At the r2SCAN meta-GGA level, the Mg_Ni substitutional defect at the (110) twin boundary in MnP-type NiSi (replacing Ni at the most compressed boundary site, coverage of one solute atom per 0.68 nm²) (remark: not checked against measurements) shows a solute binding energy relative to a substitutional site in bulk NiSi, negative if bound of 0.01 eV.